DFT results

| formula | space group | case | theory | remark | result |
|---|---|---|---|---|---|
| In2B3N5 | I-4m2, tetragonal | P = 2 GPa | r2SCAN | doubtful | mh* (harmonic average over directions) 0.512 m0 |
| Be2Zn3Se5 | R3m, rhombohedral | - | mTASK | - | mh* (harmonic average over directions) 0.430 m0 |
| Li6TaBiO8 | Fmm2, orthorhombic | uniaxial strain ∥ [010]: -3% | HSE06 | doubtful | mh* (harmonic average over directions) 2.762 m0 |
| ordered MoS0.25Se0.75Te | Cm, monoclinic | strained +2.4% in shear between [010] and [100] | rev-vdW-DF2 | - | mh* (harmonic average over directions) 1.829 m0; elastic strain energy 0.769 meV atom⁻¹; shear stress σs 0.447 GPa |
| CaAu2SiS4 | I222, orthorhombic | - | TASK | - | mh* (harmonic average over directions) 0.665 m0 |
| LaYIn2O6 | P4/mmm, tetragonal | - | SCAN | doubtful | mh* (harmonic average over directions) 0.647 m0 |
| C7H8N4S | P21, monoclinic | P = 2 GPa | GLLB-SC | - | mh* (harmonic average over directions) 2.341 m0 |
| NaLa2TaO6 | P21/c, monoclinic | strained +3% in shear between [010] and [001] | PBEsol | doubtful | mh* (harmonic average over directions) 2.980 m0 |
| AsOFCl2 | P21/c, monoclinic | P = 4 GPa | rev-vdW-DF2 | doubtful | mh* (harmonic average over directions) 4.707 m0 |
| ordered Cd0.25Hg0.25Zn0.5Te | Pm, monoclinic | under biaxial strain of +2.4% in the (001) plane, other dimensions fixed | r2SCAN | - | mh* (harmonic average over directions) 0.173 m0; average in-plane stress (σxx + σyy)/2 (tensile > 0) 2.234 GPa |
| RbIBr6 | P-1, triclinic | - | PBEsol | doubtful | mh* (harmonic average over directions) 1.361 m0 |
| C6H5BrN2 | P-1 | - | LDA | doubtful | mh* (harmonic average over directions) 2.882 m0 |
| Fr2NiH4 | I4/mmm | at 3 GPa | r2SCAN+rVV10 | doubtful | mh* (harmonic average over directions) 6.102 m0 |
| CH6N4O4 | P21/c, monoclinic | P = 8 GPa | r2SCAN+D4 | - | mh* (harmonic average over directions) 2.138 m0 |
| SrGe2I6 | C2/m, monoclinic | -2% (001) biaxial strain | r2SCAN+rVV10 | doubtful | mh* (harmonic average over directions) 0.961 m0 |
| TaF3Br | C2/m | - | TASK | doubtful | mh* (harmonic average over directions) 2.236 m0 |